Calculated properties

According to r2SCAN ΔSCF on r2SCAN+rVV10 geometries, a surface Ni atom (bonded to 4 Si, and to 2 C of the adsorbate; 0.2 Å above the adsorbate-free surface's top heavy atom) beside reacted MgCp2 (split into C5H5Mg (on Ni) and C5H5 (on Ni and Si)) on clean (010) face of orthorhombic NiSi (Pnma, shortest axis b) (coverage 0.89 per nm²) (remark: its lab check passed, but had no case like this; the thin slab distorts; the surface is metastable, as it has a lower form; other products may be lower) has a core-level Ni 2p3/2 binding-energy shift (relative to the substrate's own line) of -0.63 eV, an initial-state part of the Ni 2p3/2 shift (relative to the substrate's own line) of -0.63 eV and a final-state (screening) part of the Ni 2p3/2 shift (relative to the substrate's own line) of 0.00 eV.